Simulation summary

Q: What does transition-state theory on rev-vdW-DF2//r²SCAN+rVV10 give for acetic acid adsorbed on methylated amorphous SiO2 with 2.8 Si-CH3/nm² and 1.4 OH/nm² (model of SiOCH) (supercell area of 1.45 nm²) (remark: not checked against measurements; a lower, reacted state exists; one patch of a glass that a learned potential made; the slab may have a lower form)?
A: The Arrhenius activation energy for molecular desorption (250 °C) is 0.69 eV, the log10[k_des,mol (s⁻¹)] at 150 °C is 8.9, the log10[k_des,mol (s⁻¹)] at 250 °C is 10.5, the log10[k_des,mol (s⁻¹)] at 350 °C is 11.5 and the log10[k_des,mol (s⁻¹)] at 450 °C is 12.3.